Simulation summary

Within the Bethe-Salpeter equation for an X-ray absorption spectrum (on r2SCAN's bands), CuAlSnS₄ (Imma, no. 74) (remark: at one of S's 2 sites) is found to have a Bethe–Salpeter S 1s photoabsorption cross section at the lowest-energy peak of 0.13 Mb.
Within the Bethe-Salpeter equation for an X-ray absorption spectrum (on r2SCAN's bands), Bi₄MgS₇ (Cm, no. 8) (remark: at one of S's 7 sites) is found to have a Bethe–Salpeter S 1s photoabsorption cross section at the lowest-energy peak of 0.35 Mb.
Within the Bethe-Salpeter equation for an X-ray absorption spectrum (on r2SCAN's bands), ZnGaPS (R3m, no. 160) is found to have a Bethe–Salpeter S 1s photoabsorption cross section at the lowest-energy peak of 0.31 Mb.
ScSbS₃ (P2₁/m, no. 11) was studied in the Bethe-Salpeter equation for an X-ray absorption spectrum (on r2SCAN's bands) (remark: at one of S's 3 sites), where its Bethe–Salpeter S 1s photoabsorption cross section at the lowest-energy peak equals 0.31 Mb.
Within the Bethe-Salpeter equation for an X-ray absorption spectrum (on r2SCAN's bands), Dy₄MgS₇ (Cm, no. 8) is found to have a Bethe–Salpeter S 1s photoabsorption cross section at the lowest-energy peak of 0.18 Mb.
Au2AlBS4 (I-4) was studied in the Bethe-Salpeter equation for an X-ray absorption spectrum (on r2SCAN's bands), where its Bethe–Salpeter S 1s photoabsorption cross section at the lowest-energy peak equals 0.29 Mb.
RbAu(SO₄)₂ (P1̄, no. 2) was studied in the Bethe-Salpeter equation for an X-ray absorption spectrum (on r2SCAN's bands), where its Bethe–Salpeter S 1s photoabsorption cross section at the lowest-energy peak equals 0.86 Mb.
Within the Bethe-Salpeter equation for an X-ray absorption spectrum (on r2SCAN's bands), Cu₂GaBS₄ (I4̄, no. 82) is found to have a Bethe–Salpeter S 1s photoabsorption cross section at the lowest-energy peak of 0.23 Mb.